First-principles data

Formula, Space group, System, Method, Average DOS within approximately ±0.4 eV of the Fermi level [states/eV per atom]
Ti4Ag3Au5, I4mm, I4mm order with 40% unlike pairs, vdW-DF3-opt2, 0.455
Ca8Ni3Pt, Pm, uniaxial strain ∥ [001]: -0.8%, v2-sregTM, 0.762
AgBiSb2Te4, Fmmm, -, hybrid DFT (HSE06), 0.405
Ti3WSe3Te5, P3m1, -, rev-vdW-DF2, 0.571